formula  symmetry  theory  remark  result  experiment
Cd₂ZnS₃  Imm2  r2SCAN  without LO-TO splitting  highest zone-center phonon 313 cm⁻¹  -
CdHfN₂  P3m1  r2SCAN  -  density 9.71 g/cm³; energy above competing phases 129 meV/atom; cohesive energy 5.22 eV/atom  -
LiTi₂S₄  C2/m  r2SCAN  -  phonon-limited resistivity at 300 K along the best direction in r2SCAN, with any correction for spin-orbit coupling 49.98 μΩ cm  -
D022 titanium trialuminide  -  r2SCAN  -  magnetic moment 0.00 μB per atom  -
Ba₃CeTe₇  Imm2  strained cells' levels (r²SCAN, without spin-orbit coupling)  -  electrons' deformation potential 2.7 eV  -
Li₂BaSi  Pmmn  r2SCAN  -  density 3.01 g/cm³; energy above competing phases -19 meV/atom; cohesive energy 2.81 eV/atom; states at Fermi level 0.08 per eV per atom  density 2.99 g/cm³ (X-ray density)
CdInSbTe  R3m  phonons at Γ and the response to a field (r²SCAN+rVV10)  -  static permittivity, as AMSET was given it 13.7; polar phonon's effective energy 21 meV  -
Li₄Ni₃Sn(PO₄)₄  Pm  r²SCAN+U  -  shear modulus 42 GPa; Young's modulus 108 GPa  -
MoB  I41/amd  r2SCAN  -  spin polarisation of the current, negative for the minority spin 0.00 %; lowest plasma frequency of any direction 4.78 eV; highest plasma frequency of any direction 5.92 eV; resistivity times mean free path 10.5 10⁻¹⁶ Ω m²; resistivity times mean free path, along the best axis 9.2 10⁻¹⁶ Ω m²; resistivity times mean free path, along the worst axis 14.4 10⁻¹⁶ Ω m²  -
NaBaNb₂O₆ (001)  P4/mmm  r2SCAN  -  surface energy 1.05 J/m²  -
BiInTa₂O₈  P2/c  HSE06  -  computed band gap 4.49 eV  -
1:2 ordered perovskite barium magnesium niobate  -  Boltzmann equation in r²SCAN  -  share of the lattice thermal conductivity that is tunnelling between modes at 300 K by the Boltzmann equation in r2SCAN 10.41 %; ratio of the best direction's lattice thermal conductivity to the worst's at 300 K by the Boltzmann equation in r2SCAN 1.09; lattice thermal conductivity in its worst direction at 300 K by the Boltzmann equation in r2SCAN 4.84 W/(m K); mean width of the phonons, as a share of their frequency, in r2SCAN at 300 K 2.1 %; mean lattice thermal conductivity at 300 K by the Boltzmann equation in r2SCAN 5.13 W/(m K)  -